First-principles data

Compound, Symmetry, Functional, Energy separation between the two highest valence bands [eV]
Zn2CaK2Se4, "C2/m, #12", r2SCAN+rVV10, 0.05
C20H16N6O8S2, "P-1, #2", r2SCAN+rVV10, 0.70
TaICl3, Immm, r2SCAN+rVV10, 0.31
Sc2O3, Pna21, r2SCAN, 0.00
C20H20I2N8, "P-1, #2", r2SCAN+rVV10, 0.03
LiPaCS, R-3m, r2SCAN, 1.17
PtLiCsBr6, "P312, #149", r2SCAN+rVV10, 0.00
SrLa2ZrO6, R3, r2SCAN, 0.06